Simulation summary

With PET-MAD-S 1.6 (machine-learned potential), we obtain for the point defect In_Pb (next to 4 S and 2 Se) in PbSnSSe [P2/m, No. 10] (sublattice concentration 1/8) a substitutional energy of 0.22 eV.
Calculations on M-type GdTaO4 [C2/c] with DFT (PBEsol) yield a max. atomic spin moment m_s of 6.871 μ_B.
With DFT (PBEsol), we obtain for the point defect P_As in vanadium manganese arsenide VMn2As [Fm-3m, No. 225] (sublattice concentration 1/8) a substitutional energy of -1.06 eV.
With HISS, we obtain for the (110) surface plane of NaFeGe2O6 [C2/c, No. 15] (13.1-Å-thick slab) (remark: not the ground state) a computed electronic band gap of 4.78 eV.
With DFT (PBEsol), we obtain for the point defect Sc_Zn× in Sc-Ag-Zn compound ScAg2Zn [P4mm, No. 99] (supercell of 32 atoms) an electronic density of states near the Fermi level (within about 0.4 eV) of 0.658 states/eV per atom.
Calculations on the (11-20) surface plane of Ni-Au-Sn compound Ni2AuSn4 [R-3m, No. 166] (6.3-Å-thick slab) with DFT (PBEsol) yield a vacuum work function of 4.42 eV.
Calculations on the point defect Si_N (site 3 of 7) in yttrium scandium nitride Y3Sc4N7 [Imm2, No. 44] (sublattice concentration 1/14) with DFT (PBEsol) yield a substitutional energy of 5.50 eV.
With hybrid DFT (HSE06), we obtain for ZnAl4GeN6 [Cm] a computed largest spacing between adjacent energy levels near the Fermi level of 4.309 eV and a computed electronic gap between occupied and empty levels of 4.309 eV.
Calculations on the point defect Pt_W in ReO3-type tungstia (25% Pt-doped) with PBEsol+SOC (remark: doubtful: the moment doesn't fit the electron count, so bands are partly filled on this k-mesh) yield a total spin magnetic moment of the cell of 0.966 μ_B, a max. atomic spin moment m_s of 0.152 μ_B and a max. abs. orbital moment on a single atom of 0.022 μ_B.
With hybrid DFT (HSE06), we obtain for the point defect Mn_Mg (4-fold site) in β′-Mg9Si5 (sublattice concentration 1/18) an electronic density of states near the Fermi level (within about 0.4 eV) of 0.056 states/eV per atom, a spin polarisation near the Fermi level of -15.45 %, a total spin magnetic moment of the cell of 4.979 μ_B and a max. atomic spin moment m_s of 4.373 μ_B.
With r2SCAN+rVV10, we obtain for the point defect Al_Si (11-fold site) in Ni2Si (dinickel silicide) [P-62m, No. 189] (sublattice concentration 1/9) a substitutional energy of 0.34 eV.
With DFT (PBEsol), we obtain for the (100) surface plane of lead cadmium sulfide Pb2CdS3 [Imm2, No. 44] (4.2-Å-thick slab) an electron affinity χ of 3.34 eV.